First-principles data

GGA-PBEsol run on rhombohedral MnAsO3 (11-20) [R3m, No. 160], 5.5 Å thick film finished: density of electronic states g(E) within roughly 0.2 eV on either side of the Fermi level = 0.085 states/eV per atom, spin polarization P close to the Fermi level = 100 %, largest single-site spin moment (m_max) = 3.548 Bohr magnetons
DFT-LDA run on monoclinic tantalum tin sulfide (TaSnS4) [P2/m, No. 10], sheet, 1 monolayer finished: density of electronic states g(E) within roughly 0.2 eV on either side of the Fermi level = 0.414 states/eV per atom
r2SCAN meta-GGA run on rhombohedral Ge5Si2C3 (11-20) [R3m, No. 160], 3.5 Å thick film finished: density of electronic states g(E) within roughly 0.2 eV on either side of the Fermi level = 0.366 states/eV per atom
PW91 run on orthorhombic Ru-Cu-Al compound Ru2CuAl [Pmn21, No. 31] finished: density of electronic states g(E) within roughly 0.2 eV on either side of the Fermi level = 0.936 states/eV per atom